formula & space group & method & result \\
\hline
Hg$_3$BrF$_5$ & Cm & r2SCAN+D4 & net spin moment 0.00 μB per atom \\
RuOsSi$_2$ & Fm$\bar{3}$m & PBEsol with the coupling to phonons & γ 1.49 mJ/(mol K²) \\
CaIn$_4$I$_6$ & P4/mnc & r2SCAN+rVV10 & average volume per atom 37.0 Å3/atom \\
WSi2P4 & R3m & r2SCAN+rVV10 & heat of formation -0.29 eV atom⁻¹ \\
K$_2$LuScS$_4$ & P2/m & hybrid DFT (HSE06) & average volume per atom 24.0 Å3/atom \\
YbPd & Pm-3m & DFT (PBEsol) & mean linear thermal expansion coefficient at 300 K (full QHA, PBEsol) 16.9 10⁻⁶/K; fraction of the positive thermal expansion canceled by negative-Grüneisen modes at 300 K (PBEsol) 0.0 % \\
Li$_3$Rh$_4$H$_4$ & P$\bar{6}$m2 & a learned potential, harmonic, on a structure that the potential relaxed and DFT didn't & lowest zone-center optical phonon frequency (MLIP, imaginary shown as negative) -153 cm⁻¹; MLIP highest zone-center phonon frequency without the non-analytical correction 1298 cm⁻¹; lowest phonon frequency at cell-doubling wavevectors from a machine-learning potential (negative if imaginary) -247 cm⁻¹; MLIP minimum phonon frequency ω$_{min}$ (negative if imaginary, otherwise 0) -247 cm⁻¹; maximum phonon frequency (machine-learning potential) 1398 cm⁻¹ \\
BePdS$_2$ & P4$_2$/mmc & r2SCAN, from the elastic constants & longitudinal sound velocity v$_l$ (polycrystalline average) 5.78 km/s; S-wave velocity V$_S$ of the polycrystalline aggregate 2.79 km/s; Debye temperature θ$_D$ calculated from elastic constants 361 K \\